Computed values

Compound, Symmetry, Case, Functional, Remark, Computed VBM–CBM gap [eV]
WTi3Se8, P-6m2, -, LAK, -, 0.00
YCoZn4, F-43m, -, PBE0, -, 0.56
Fe2CrSi3, Cmmm, -, DFT-HSE06, -, 0.00
Y5NiSe4, I4/m, "+2.4% biaxial strain in the (001) plane, other dimensions held", DFT-HSE06, -, 0.00
NbTaLa2O8, P-1, -, B3PW91, -, 5.38
BeLi2SiTe4, P1, "+4.5% biaxial strain in the (001) plane, other dimensions held", sX-LDA, -, 0.99
lanthanum yttrium oxide, Pm-3m, -, RS-DDH, -, 3.64
Zr3Hf3S2Se10, Cm, -, HSE06+D3(BJ), -, 1.16
GaFeRbF6, P312, +1.2% shear strain between [0001] and [1-100], PBE0, "doubtful: the cells may differ in a second way, such as a distortion that only some of them made, so their differences needn't come from the stated change", 4.35
NbTaS2Te2, P3m1, -, DFT (LDA), -, 0.00
Al3Ga3InSb7, R3m, -, DFT-r2SCAN, -, 0.40
C10H2CuF12O4, P-1, at 4 GPa, HSE06+D3(BJ), -, 3.71